Computed values

Calculations on Ag4 Ga1 Pt2 Si1 (No. 187) (lattice parameters set to Mg4Pt2GaSi values) with PBEsol yield an electronic density of states near the Fermi level (within about 0.2 eV) of 0.412 states/eV per atom.